Cs2BaVI6 [No. 159]
functional: PBE
highest magnetic moment on any atom: 2.63 μ_B
magnetization: 0.07 T
min(E_non-FM) − EFM: 0.0 meV per magnetic atom

Li2Fe5S8 [No. 81]
functional: r²SCAN+rVV10
highest magnetic moment on any atom: 3.39 μ_B
magnetization: 0.16 T

TiFeRuAl [No. 129]
functional: r2SCAN
highest magnetic moment on any atom: 2.30 μ_B
magnetization: 0.00 T
magnitude of the spin polarization at the Fermi level: 0.0 %
min(E_non-FM) − EFM: -14 meV per magnetic atom

CaNi3Pd2 [No. 191]
functional: r2SCAN
highest magnetic moment on any atom: 0.78 μ_B
magnetization: 0.29 T
magnitude of the spin polarization at the Fermi level: 63 %
min(E_non-FM) − EFM: 15 meV per magnetic atom

FeVO3(OH) [No. 9]
functional: r²SCAN+U
highest magnetic moment on any atom: 3.91 μ_B
magnetization: 0.00 T
min(E_non-FM) − EFM: -87.4 meV per magnetic atom

RuI2F4 [No. 12]
functional: r²SCAN+rVV10
highest magnetic moment on any atom: 1.14 μ_B
magnetization: 0.00 T
min(E_non-FM) − EFM: -6 meV per magnetic atom

KCu3V4O12 [Im-3]
functional: r2SCAN
highest magnetic moment on any atom: 0.52 μ_B
magnetization: 0.00 T
magnitude of the spin polarization at the Fermi level: 100 %

Os2OCl8 [No. 2]
functional: r²SCAN+rVV10
highest magnetic moment on any atom: 0.84 μ_B
magnetization: 0.00 T
min(E_non-FM) − EFM: -142.2 meV per magnetic atom

Ti5Al8 [No. 12]
functional: r2SCAN
highest magnetic moment on any atom: 0.21 μ_B
magnetization: 0.04 T
magnitude of the spin polarization at the Fermi level: 0.0 %
min(E_non-FM) − EFM: 1.8 meV per magnetic atom

Cs3Fe2O4 [No. 71]
functional: r²SCAN+rVV10
highest magnetic moment on any atom: 3.28 μ_B
magnetization: 0.00 T
min(E_non-FM) − EFM: -178 meV per magnetic atom

MoSCl [No. 11]
functional: r²SCAN+rVV10
highest magnetic moment on any atom: 1.65 μ_B
magnetization: 0.00 T
min(E_non-FM) − EFM: -153 meV per magnetic atom

LaTiGe [No. 139]
functional: PBE
highest magnetic moment on any atom: 0.77 μ_B
magnetization: 0.26 T
magnitude of the spin polarization at the Fermi level: 19 %
min(E_non-FM) − EFM: 0.0 meV per magnetic atom

ZnFeOCl3 [No. 25]
functional: r²SCAN+U+rVV10
highest magnetic moment on any atom: 3.85 μ_B
magnetization: 0.00 T
min(E_non-FM) − EFM: -133 meV per magnetic atom

Lu2CoCrO6 [No. 14]
functional: r²SCAN+U
highest magnetic moment on any atom: 2.39 μ_B
magnetization: 0.34 T
min(E_non-FM) − EFM: 26 meV per magnetic atom

TlFeO3 [Pnma]
functional: r²SCAN+U
highest magnetic moment on any atom: 3.96 μ_B
magnetization: 0.00 T
min(E_non-FM) − EFM: -189 meV per magnetic atom

Lu2CuCoO6 [P21/c]
functional: r2SCAN
highest magnetic moment on any atom: 0.87 μ_B
magnetization: 0.23 T
min(E_non-FM) − EFM: 61 meV per magnetic atom

Mn5PtGa2O12 [C2/m]
functional: PBEsol
remark: the magnetic order is undecided
highest magnetic moment on any atom: 4.15 μ_B
magnetization: 0.26 T
magnitude of the spin polarization at the Fermi level: 4 %
min(E_non-FM) − EFM: -27 meV per magnetic atom

Zr4MoCoSi2 [No. 140]
functional: r2SCAN
highest magnetic moment on any atom: 0.35 μ_B
magnetization: 0.10 T
magnitude of the spin polarization at the Fermi level: 3 %
min(E_non-FM) − EFM: 7 meV per magnetic atom

NiScO2 [No. 166]
functional: r²SCAN+U
highest magnetic moment on any atom: 0.95 μ_B
magnetization: 0.00 T
min(E_non-FM) − EFM: -9 meV per magnetic atom

MnNi3H4 [Pm-3m]
functional: r2SCAN
highest magnetic moment on any atom: 3.13 μ_B
magnetization: 0.00 T
magnitude of the spin polarization at the Fermi level: 0.0 %
min(E_non-FM) − EFM: -58.2 meV per magnetic atom

V3SbH4 [P4/mmm]
functional: r2SCAN
highest magnetic moment on any atom: 1.67 μ_B
magnetization: 0.46 T
magnitude of the spin polarization at the Fermi level: 13 %

InVBr3 [No. 167]
functional: r²SCAN+U+rVV10
highest magnetic moment on any atom: 2.58 μ_B
magnetization: 0.00 T
min(E_non-FM) − EFM: -16 meV per magnetic atom

WMoCl6 [No. 162]
functional: r²SCAN+U+rVV10
highest magnetic moment on any atom: 2.07 μ_B
magnetization: 0.00 T
min(E_non-FM) − EFM: -189.1 meV per magnetic atom

LuFe2Co2 [No. 139]
functional: PBE
highest magnetic moment on any atom: 2.45 μ_B
magnetization: 1.14 T
magnitude of the spin polarization at the Fermi level: 29 %
min(E_non-FM) − EFM: 46 meV per magnetic atom

V5O4H(OH) [No. 8]
functional: r²SCAN+U+rVV10
highest magnetic moment on any atom: 2.15 μ_B
magnetization: 0.00 T
min(E_non-FM) − EFM: -290 meV per magnetic atom

Tl2MnO4 [No. 164]
functional: r²SCAN+rVV10
highest magnetic moment on any atom: 1.38 μ_B
magnetization: 0.00 T
min(E_non-FM) − EFM: -2 meV per magnetic atom

Ra2CoF6 [No. 139]
functional: r²SCAN+U
highest magnetic moment on any atom: 2.59 μ_B
magnetization: 0.00 T
min(E_non-FM) − EFM: -32 meV per magnetic atom

corundum-type vanadium trioxide
functional: r2SCAN
highest magnetic moment on any atom: 1.42 μ_B
magnetization: 0.00 T
magnitude of the spin polarization at the Fermi level: 0.0 %
min(E_non-FM) − EFM: -15 meV per magnetic atom
expt.: ordered moment = 1.2 μB (for V)

Co2Ni [No. 166]
functional: r2SCAN
highest magnetic moment on any atom: 1.92 μ_B
magnetization: 1.57 T
magnitude of the spin polarization at the Fermi level: 56 %
min(E_non-FM) − EFM: 69 meV per magnetic atom

iron sesquisulfide (Fe2S3) [No. 12]
functional: r2SCAN
highest magnetic moment on any atom: 3.47 μ_B
magnetization: 0.00 T
magnitude of the spin polarization at the Fermi level: 7 %

Ni2MnAl [No. 139]
functional: r2SCAN
highest magnetic moment on any atom: 3.62 μ_B
magnetization: 1.17 T
magnitude of the spin polarization at the Fermi level: 21 %
min(E_non-FM) − EFM: 53 meV per magnetic atom

KNiFeF6 [No. 216]
functional: r²SCAN+U
highest magnetic moment on any atom: 4.07 μ_B
magnetization: 0.29 T
min(E_non-FM) − EFM: -104 meV per magnetic atom